monoclinic Al₂As₆Ga₃In in Cm, No. 8
functional: SevenNet-0 (machine-learned potential)
cell volume per atom: 24.6 Å³/atom